Simulation summary

compound & symmetry & case & functional & result \\
\hline
Sr2AgGa & P4/mmm & - & DFT-PBEsol & bulk modulus K 33 GPa \\
VIr$_{3}$ & Pm$\bar{3}$m, no. 221 & at 3 GPa & BEEF-vdW & density of states within about 0.2 eV of the Fermi energy 0.571 states/eV per atom; average Fermi velocity 4.623 10⁵ m/s \\